First-principles data

Compound & Space group & Theory & Theoretical band gap [eV] \\
\hline
Cd2MgZnSn4O12 & R3 & HSE06 & 2.91 \\
ZrSn$_3$S$_8$ & C2/m, No. 12 & r2SCAN+D3(BJ) & 0.85 \\